Calculated properties

Calculations on Cs (110) deposited on Li3N (10-10) with r2SCAN+rVV10 yield a shortest interatomic distance across the interface of 3.81 angstrom and an interface dipole Δ of 0.385 eV. With HSE06 with spin–orbit coupling, we obtain for the In0.25Al0.25Ga0.5As/GaAs interface, coherently strained to (001)-oriented GaAs a conduction band offset (GaAs relative to In0.25Al0.25Ga0.5As) of -0.0379 eV, a valence band offset (In0.25Al0.25Ga0.5As relative to GaAs) of -0.0398 eV, a calculated band gap of In0.25Al0.25Ga0.5As of 1.38 eV and a calculated band gap of GaAs of 1.30 eV.